Simulation summary

[r²SCAN] Co3Pt2PdNi2 in No. 47: longest distance from Pt to its first shell of neighbours = 2.695 Å
[r²SCAN] Ti2W2Co2NiPt in No. 65, -0.5% biaxial strain in the (001) plane: longest distance from Pt to its first shell of neighbours = 2.801 Å, strain normal to the (001) plane = 0.622 %
[GGA-PBEsol] MnPt7 in No. 65: longest distance from Pt to its first shell of neighbours = 2.843 Å
[r²SCAN] Pt3Ni3Ge4 in No. 8, at 10 GPa: longest distance from Pt to its first shell of neighbours = 2.852 Å, change in volume = -5.245 %